First-principles data

compound; symmetry; method; calculated smallest vertical gap minus fundamental gap at the TASK level [eV]
orthorhombic Rb2SiAs2; #72; TASK; 0.48
pinchite (Hg5O4Cl2); -; TASK; 0.10
monoclinic CAsON2S2F5; #14; TASK; 0.00
Mg3ZnS4; Pmn21; TASK; 0.00